Calculated properties

Formula, Symmetry, Theory, Density [g/cm³], Mean distance to the nearest neighbour [Å], Lattice constant a [Å], Mean distance from the S site to its 6 nearest neighbours [Å], lab value
galena (PbS), "Fm-3m, no. 225", PBEsol, 7.746, 2.949, 5.898, 2.949, "density = 7.6 g/cm³ (galena), a = 5.936 Å (halite, 298 K)"